Cd2HgMg2Te5 (Imm2, no. 44), (100)-plane biaxial strain: -1.6% | r2SCAN | lowest zone-centre optic mode frequency (negative when imaginary) 22.20 cm^-1 | mean clamped-ion dielectric constant 6.978 | long-wavelength refractive index n_∞ averaged over polarisation directions 2.642